Computed values

crystal, case, functional, remark, ¹¹⁵In quadrupolar coupling constant C_Q [MHz], quadrupolar asymmetry parameter ηQ
amorphous InGaZnO4 of low density (5.24 g/cm³), "In atom (with a share of the trapped electrons; neighbours O at 2.13, 2.22 and 2.32 Å; nearest metal Zn at 2.65 Å; 1.7 Å from the defect) at an O vacancy (charge 0; the missing O was bonded to 1 In and 2 Zn; nearest metals In at 1.7 Å, Zn at 1.7 Å, Zn at 2.9 Å, Ga at 3.1 Å and Ga at 3.3 Å)", LAK on r2SCAN geometries, "such values missed their lab check, which had only other elements; a learned potential made the glass; the sign means little, as η is near 1", -431, 0.93